Simulation summary

compound & case & functional & remark & result \\
\hline
the reaction BNB* → BN* + B* on Ru(0001) & - & rev-vdW-DF2 & this method missed its lab check & energy barrier for the surface reaction from the adsorbed initial state 1.63 eV \\
loss of one H atom from adsorbed HN(CH$_{3}$)$_{2}$ to the Mo(111) surface, leaving N(CH$_{3}$)$_{2}$* and H* & - & r²SCAN+rVV10//rev-vdW-DF2 & the same calculation in rev-vdW-DF2 missed its lab check & energy barrier for the surface reaction from the adsorbed initial state 0.82 eV; apparent activation energy relative to the gas-phase reactant -0.63 eV \\
the reaction Mo(PF3)4* → Mo(PF3)3* + PF3* on Si-terminated tetragonal MoSi2(112) & - & rev-vdW-DF2 & this method missed its lab check; the surface itself rearranges & energy barrier for the surface reaction from the adsorbed initial state 0.35 eV \\
cyclo[C(CH$_{2}$)CHCHCHCH]* → cyclo[C(CH)CHCHCHCH]* + H* on Ir(111) & - & RPBE//rev-vdW-DF2 & - & energy barrier for the surface reaction from the adsorbed initial state 1.19 eV; apparent activation energy relative to the gas-phase reactant -0.76 eV \\
surface reaction NH$_{3}$* → NH$_{2}$* + H* over Rh(111) in the presence of 1.3 adsorbed acac groups per nm² & 1.57 nm² cell, acac: acetylacetonate & RPBE//rev-vdW-DF2 & - & energy barrier for the surface reaction from the adsorbed initial state 1.53 eV; reverse activation barrier from the separately adsorbed products 1.10 eV \\